[DFT (LDA)] cubic MgHf₃C in Pm-3m: energy of formation = -0.34 eV/atom
[DFT-PBEsol] tetragonal NaCd₂InS₄ in I-42m: energy of formation = -0.75 eV/atom
[PET-OMat-S (machine-learned potential)] rhombohedral Sc₆AlN₇ in R-3: energy of formation = -1.82 eV/atom
[DFT-HSE06] monoclinic Y₄N₂S₂Se in C2/m: energy of formation = -2.10 eV/atom
[BLYP] tetragonal TaCuGe in P4/nmm (remark: doubtful: it includes the strain energy of another functional's geometry): energy of formation = 0.02 eV/atom
[PET-OMat-S (machine-learned potential)] tetragonal Nb₂Pd in I4/mcm: energy of formation = -0.06 eV/atom
[DFT-r2SCAN] tetragonal CuAgZnSiSe₄ in I-4: energy of formation = -0.45 eV/atom
[SCAN+rVV10] rhombohedral Sr₂PtAu₃ in R-3m (remark: doubtful: it includes the strain energy of another functional's geometry): energy of formation = -0.78 eV/atom
[DFT-r2SCAN] Cd3Be2SeTe4 in I-4m2: energy of formation = -0.50 eV/atom
[PET-MAD-S 1.6 (machine-learned potential)] Hf2SiGe in Pmn21: energy of formation = -0.76 eV/atom
[r2SCAN-L] V3NbC2N2 in Pmm2 (remark: doubtful: it includes the strain energy of another functional's geometry): energy of formation = -0.71 eV/atom
[PBEsol+D3(BJ)] monoclinic Cd₃HgZn₂Se₆ in Cm (remark: doubtful: it includes the strain energy of another functional's geometry): energy of formation = -0.44 eV/atom
[SevenNet-l3i5 (machine-learned potential)] orthorhombic Ag₂SbOF₅ in Imm2: energy of formation = -1.64 eV/atom
[MS-PBEl] monoclinic CsTlK₂I₄ in P2/m: energy of formation = -1.38 eV/atom
[DFT-HSE06] orthorhombic Zr₃Ru₆SnGe₂ in Immm: energy of formation = -0.86 eV/atom
[DFT-HSE06] cubic TiV₄W in F-43m: energy of formation = -0.05 eV/atom
[SevenNet-0 (machine-learned potential)] tetragonal ScCdAg₂ in P4mm (remark: doubtful: it relaxed to a cell whose proportions differ from the given one's by over 8%): energy of formation = -0.21 eV/atom
[DFT-r2SCAN] trigonal Ga₅AlSb₄As₂ in P3m1: energy of formation = -0.16 eV/atom
[PET-OMat-S (machine-learned potential)] orthorhombic Ru₅Pb₃ in Cmmm: energy of formation = 0.62 eV/atom
[DFT-PBEsol] orthorhombic TiGeSi in F222: energy of formation = -0.58 eV/atom
[DFT-PBEsol] trigonal GeSi₁₁ in P3m1: energy of formation = 0.01 eV/atom
[PET-OMat-S (machine-learned potential)] hexagonal Cd₂ZnS₃ in P6₃mc: energy of formation = -0.68 eV/atom
[optB88-vdW] tetragonal Ta₂W₂Nb in I4mm (remark: doubtful: it includes the strain energy of another functional's geometry): energy of formation = -0.08 eV/atom
[DFT-HSE06] cubic Y₂CuAu in Fm-3m: energy of formation = -0.59 eV/atom